Calculated properties

cubic lanthanum oxide (#206), O-site Cl (Cl_O) by DFT (r2SCAN) (remark: this charge state isn't settled) -> d_min(Cl–La), q = 0 2.71 Å, displacement of Cl from the lattice site in charge state 0 0.46 Å